Simulation summary

TlCrRuO6 (space group P312)
functional: DFT-r2SCAN
hole eff. mass (ab plane): 2.1 m₀
m*h,∥c: 1.9 m₀